DFT results

With optB88-vdW//r2SCAN+rVV10, we obtain for the reaction [C4H9O3P]H* + Ru(EtCp)2 → [C4H9O3P]Ru(EtCp)* + EtCpH (Ru(EtCp)2 = bis(ethylcyclopentadienyl)ruthenium) at a full inhibitor layer of butylphosphonic acid (bound by BuPO3H2 → PC4H10O3* + ½ H2; 5.9 per nm²) on clean Mo(110) (surface cell area 1.54 nm²) (remark: not checked against measurements; a structure isn't fully relaxed; from a constrained structure, not a true saddle) an E$_{TS}$ − E(separated reactants) of 7.38 eV and an activation barrier relative to the adsorbed state of 8.07 eV.
Calculations on the reaction [C5H7N2]* + Ru(tmm)(CO)3 → [C5H7N2]Ru(tmm)(CO)2* + CO (Ru(tmm)(CO)3 = tricarbonyl(trimethylenemethane)ruthenium) at a full inhibitor layer of 1,3-dimethylimidazol-2-ylidene (bound by IMe → C5H7N2* + ½ H2; 3.8 per nm²), less one molecule per cell, on clean Ru(0001) (surface cell area 1.57 nm²) with rev-vdW-DF2//r2SCAN+rVV10 (remark: not checked against measurements; the top may be a constrained point on the way into the layer) yield an E$_{TS}$ − E(separated reactants) of 1.17 eV.
With ωB97M-V//r2SCAN+rVV10, we obtain for the reaction O-H* + HfCl4 → O-HfCl3* + HCl at a full inhibitor layer of hexanethiol (bound by HexSH + OH* → C6H13S* + H2O; 4.2 per nm²), less one molecule per cell, on a-HfO$_2$ (6.7 OH/nm²) (surface cell area 1.19 nm²) (remark: not checked against measurements; a higher saddle may lie on the way; an unconfirmed saddle; one patch of a glass that a learned potential made) an E$_{TS}$ − E(separated reactants) of -1.36 eV, an activation barrier relative to the adsorbed state of 0.92 eV and a transition-state destabilization by the inhibitor (positive if raised), inhibited minus uninhibited surface at their respective best sites of 0.25 eV.
With rev-vdW-DF2//r2SCAN+rVV10, we obtain for the reaction MoCl5 → MoCl4* + Cl* at a full inhibitor layer of benzotriazole (bound by benzotriazole → C6H5N3*; 2.0 per nm²), less one molecule per cell, on clean W(110) (surface cell area 1.48 nm²) (remark: not checked against measurements) an E$_{TS}$ − E(separated reactants) of -5.99 eV, an activation barrier relative to the adsorbed state of 0.21 eV, a transition-state destabilization by the inhibitor (positive if raised), inhibited minus uninhibited surface at their respective best sites of 0.15 eV and a final-state energy with products adsorbed, relative to reactants at infinite separation of -6.10 eV.
With rev-vdW-DF2//r2SCAN+rVV10, we obtain for the reaction O-H* + Ru(EtCp)2 → O-Ru(EtCp)* + EtCpH (Ru(EtCp)2 = bis(ethylcyclopentadienyl)ruthenium) at a full inhibitor layer of butanethiol (bound by BuSH + OH* → C4H9S* + H2O; 2.7 per nm²) on a-TiO$_2$ (4.1 OH/nm²) (surface cell area 1.46 nm²) (remark: not checked against measurements; an unconfirmed saddle; one patch of a glass that a learned potential made) an E$_{TS}$ − E(separated reactants) of 1.56 eV, an activation barrier relative to the adsorbed state of 2.38 eV and a transition-state destabilization by the inhibitor (positive if raised), inhibited minus uninhibited surface at their respective best sites of 1.11 eV.
With HSE06-D3(BJ)//r2SCAN+rVV10, we obtain for the reaction [C2F3O2]* + HfCl4 → Cl* + [C2F3O2]HfCl3 at a full inhibitor layer of CF3COOH (bound by CF3COOH + NH2* → C2O2F3* + NH3; 3.4 per nm²) on amorphous Si$_3$N$_4$, surface groups: 4.3 NH$_2$/nm² + 4.3 NH/nm² (surface cell area 1.16 nm²) (remark: not checked against measurements; its edge-sharing tetrahedra may be unusually reactive; one patch of a glass that a learned potential made; the slab has a lower form) an E$_{TS}$ − E(separated reactants) of 0.99 eV, an activation barrier relative to the adsorbed state of 2.02 eV, a final-state energy with products adsorbed, relative to reactants at infinite separation of -0.01 eV and a reaction energy from the separated reactants to the separated products of 0.34 eV.
Calculations on the reaction [C6H5N]H* + HfCl4 → [C6H5N]HfCl3* + HCl at a full inhibitor layer of aniline (bound by aniline → C6H6N* + H*; 1.4 per nm²), less one molecule per cell, on dehydrated surface of amorphous SiO$_2$ bearing strained, exposed Si centers and 1.4 free OH groups per square nanometer (surface cell area 1.45 nm²) with optB88-vdW//r2SCAN+rVV10 (remark: not checked against measurements; an unconfirmed saddle; one patch of a glass that a learned potential made; the slab has a lower form) yield an E$_{TS}$ − E(separated reactants) of 0.34 eV and an activation barrier relative to the adsorbed state of 1.70 eV.
Calculations on the reaction [C6H6N]* + W(CO)6 → [C6H6N]W(CO)5* + CO at a full inhibitor layer of aniline (bound by aniline + OH* → C6H6N* + H2O; 4.5 per nm²) on amorphous Al2O3 with 7.2 OH per nm² (1.11 nm² cell) with optB88-vdW//r2SCAN+rVV10 (remark: not checked against measurements; a structure isn't fully relaxed; from a constrained structure, not a true saddle; one patch of a glass that a learned potential made; the slab has a lower form) yield an E$_{TS}$ − E(separated reactants) of 4.48 eV and an activation barrier relative to the adsorbed state of 4.95 eV.